First-principles data

CdCu$_2$Zr(210) slab in Fm$\bar{3}$m, #225; r2SCAN; γ$_{surf}$: 1.9 J/m²
Br$_6$CdRb$_4$ in R$\bar{3}$c, #167; r2SCAN+rVV10; volumetric mass density: 3.98 g cm⁻³; energy above the lowest-energy combination of other phases: -11 meV per atom; crystal binding energy relative to isolated atoms: 2.99 eV atom⁻¹